At the r2SCAN on HSE06 geometries level, W on Hf's site next to a vacancy of O in monoclinic HfO2 (space group P21/c) (charge -1, spin 3/2, on the O site with 3 Hf at a mean 2.08 Å, about C1 symmetry, nucleus: Hf with 7 O at 2.07 to 2.27 Å, 3.51 Å from the atom with the most spin) (remark: hardly checked against measurements for such a metal; the isotropic part lacks core polarization) shows an A_iso(¹⁷⁷Hf) of 3.98 MHz and a dipolar ¹⁷⁷Hf hyperfine coupling constant T (A∥ = a_iso + 2T) of 0.31 MHz.